DFT results

According to BLYP, InTa3B8 (space group P6/mmm) has a N(E) within ~0.4 eV of EF of 0.285 states/eV per atom.